Calculated properties

Calculations on Ca2PdSn2 (space group C2/m) with r²SCAN yield a formation energy of -0.80 eV/atom.
With r²SCAN, we obtain for Ca3YPt8 (space group R3m) a formation energy of -1.06 eV/atom.
Calculations on Sc6As3TeS2 (space group C2/m) with r²SCAN yield a formation energy of -1.72 eV/atom.
With r²SCAN, we obtain for GdPaMn4Si4 (space group P4/mmm) a formation energy of -0.57 eV/atom.
With r²SCAN, we obtain for Yb5CuSn3 (space group P6_3/mcm) a formation energy of -0.63 eV/atom.
Calculations on Ca2InIrO6 (space group P2_1/c) with r²SCAN yield a formation energy of -2.10 eV/atom.
With r²SCAN, we obtain for Ni7GeP2 (space group I4/mmm) a formation energy of -0.43 eV/atom.
Calculations on PbPt(SO4)2 (space group C2/m) with r²SCAN yield a formation energy of -1.26 eV/atom.
With r2SCAN+rVV10, we obtain for BaNiCu (space group P2_1/m) a formation energy of 0.06 eV/atom.
With r2SCAN+rVV10, we obtain for AuTa2Se6 (space group C2/m) a formation energy of -0.66 eV/atom.
With r²SCAN, we obtain for In5Sn4Bi (space group P4/mmm) a formation energy of 0.11 eV/atom.
Calculations on LaIrPO (space group P4/nmm) with r²SCAN yield a formation energy of -2.18 eV/atom.
Calculations on Zr2TiRu3 (space group P4/mmm) with r²SCAN yield a formation energy of -0.72 eV/atom.
With r2SCAN+U+rVV10, we obtain for MnSiF6·6H2O (space group P-3) a formation energy of -1.77 eV/atom.
Calculations on Cs3Fe2Cl9 (space group P6_3/mmc) with r2SCAN+U+rVV10 yield a formation energy of -1.70 eV/atom.
With r²SCAN, we obtain for Sc2AlN (space group C2/c) a formation energy of -1.24 eV/atom.
With r²SCAN, we obtain for CaLaGa4 (space group Immm) a formation energy of -0.69 eV/atom.
Calculations on KHg2F8 (space group C2/m) with r2SCAN+rVV10 yield a formation energy of -1.51 eV/atom.
With r²SCAN, we obtain for CaMgPt2Ga (space group I-4m2) a formation energy of -0.91 eV/atom.
With r²SCAN, we obtain for HfFe6Ge6 (space group Immm) a formation energy of -0.16 eV/atom.
Calculations on La(HSO4)3 (space group P6_3) with r²SCAN yield a formation energy of -1.72 eV/atom.
Calculations on V6Mo5Sn (space group Immm) with r²SCAN yield a formation energy of -0.12 eV/atom.
With r²SCAN, we obtain for TaV5Pt2 (space group P-4m2) a formation energy of -0.48 eV/atom.
Calculations on MgAl2 (space group Fd-3m) with r²SCAN yield a formation energy of -0.01 eV/atom.